compound  symmetry  system  functional  remark  result  expt.
Cu3Au-type Rh3Hf  -  (111) surface, 9.0 Å film  PET-OMat-S (machine-learned potential)  -  specific surface energy 1.9 J/m2  -
Al2NP  Pmc21  -  r2SCAN meta-GGA  -  computed VBM–CBM gap 1.0 eV  -
InGa2AsP2  Cc  -  AM05  doubtful: it includes the strain energy of another functional's geometry  energy of mixing ΔE_mix (reference states: Ga3AsP2 and In3AsP2, both in space group Cc) 15.18 meV atom⁻¹  -
LiCoAs  P4/nmm  (100) surface, 7.5 Å film  r2SCAN+rVV10  -  work function 4.2 eV  -
GaFeMo  I4mm, No. 107  -  revPBE  doubtful  computed VBM–CBM gap 0.0 eV  -
rutile VO2  -  (100) surface, 11.3 Å film  r2SCAN+rVV10  doubtful: differences from other cells or methods may come from unequal k-meshes, smearings or other settings  maximum spin magnetic moment on a single atom 1.059 μ_B  -
MoW2ReTe8  Pm, No. 6  -  PBE+D3(BJ)  -  average volume per atom 25 A^3/atom  -
YSc2N3  Immm  -  PET-OMat-S (machine-learned potential)  -  bulk elastic modulus 174 GPa  -
Hg2ZnTe3  C2  Al substituting for Hg, 1 in 8  DFT-LDA  doubtful: it includes the strain energy of another functional's geometry  substitution energy E_sub -0.1 eV  -
Ga4InP3As2  R3m, No. 160  (11-20) surface, 6.0 Å film  rev-vdW-DF2  doubtful: it includes the strain energy of another functional's geometry  specific surface energy 0.8 J/m2  -
PtSSe  P3m1  sheet, 1 layer  DFT (PBEsol)  doubtful  IP 5.6 eV  -
Nb2AgLiN3F3  C2, No. 5  -  DFT (PBEsol)  -  ρ 5.151 g/cm^3; average nearest-neighbor distance 1.939 Å; lattice parameter a 9.192 Å; unit-cell parameter b 5.793 Å; cell parameter along the c axis 5.743 Å; angle β between the conventional lattice vectors a and c 122.6 degrees  -
GaAlAsBi  R3m, No. 160  Zn incorporated on the Ga sublattice, 1 in 7  DFT (PBEsol)  -  DOS within ~0.4 eV of E_F 0.114 states/eV per atom  -
AlCo2Si2  P-3m1, No. 164  (10-10) surface, 10.2 Å film  DFT (PBE)  -  DOS within ~0.2 eV of E_F 0.515 states/eV per atom  -
α-Ge  -  (001) surface, 13.0 Å film, hydrogen-capped  DFT (PBE)  -  IP 4.6 eV  -
WZ GaAs  -  (11-20) surface, 10.2 Å film  RPBE  doubtful: it includes the strain energy of another functional's geometry  specific surface energy 0.4 J/m2  GaAs (F-43m): surface energy = 0.87 J/m² ((110) face, fracture energy, fracture experiments)
ZnMg2STe2  P3m1, No. 156  (11-20) surface, 8.7 Å film  HSE06@PBE  -  computed E_g (direct) 2.713 eV  -
Ni2Co3Ru  Pmmm, No. 47  -  DFT (PBEsol)  -  lowest Γ-point phonon frequency excluding acoustic modes (imaginary reported as negative) 95.53 cm⁻¹  -
Ta2AsP  Imm2, No. 44  Hf incorporated on the Ta sublattice (next to 2 As and 4 P), 25% Hf  PW91  doubtful  DOS within ~0.4 eV of E_F 0.416 states/eV per atom  -
RbCsH2  R-3m, No. 166  (11-20) surface, 10.7 Å film  DFT (PBEsol)  -  height difference between the highest and lowest nuclei in the film 8.714 Å; minimum atomic pair distance r_min 2.836 Å  -
BeCdSeTe  P3m1, No. 156  (11-20) surface, 10.4 Å film  DFT (PBE)  -  computed E_g (direct) 1.655 eV  -
WNiPbSrO6  F-43m, No. 216  -  DFT (PBEsol)  doubtful  directional harmonic mean hole mass ⟨1/m_h*⟩⁻¹ 0.711 m₀  -
Cu2CaO3  Pmmn, No. 59  neutral Ca vacancy, 24-atom cell  DFT (PBE)  -  DOS within ~0.4 eV of E_F 0.396 states/eV per atom  -
beta-Pt2Si  -  (10-10) surface, 22.5 Å film  DFT (PBEsol)  -  specific surface energy 1.8 J/m2  -